First-principles data

LAK on r²SCAN geometries gives a Zn atom (bonded to 3 O; to 5 O without the defect; 2.27 Å from the defect) at an O vacancy holding one H (charge +1; as H on metal; the missing O was bonded to 1 In and 2 Zn; nearest metals Zn at 1.8 Å, In at 2.2 Å, Zn at 2.3 Å, In at 2.8 Å and Ga at 3.1 Å) in amorphous InGaZnO4 (cooled at 270 K/ps) (remark: such values missed their lab check; a learned potential made the glass; includes a lasting rearrangement of the glass) a ⁶⁷Zn C_Q of 49.0 MHz.